DFT-PBEsol predicts that InMn₂AgTe₄ [I-42m, tetragonal] (-0.75% isotropic strain within the (001) plane) has a frequency of the lowest Γ-point optical mode (negative values denote imaginary frequencies) of 35.07 cm⁻¹.
PET-OMAD-S (machine-learned potential) gives ordered Sc₀.₆₂₅In₀.₃₇₅N [Pmmm, orthorhombic] (remark: without LO-TO splitting) a maximum zone-center phonon frequency (no LO-TO splitting) of 606 cm⁻¹.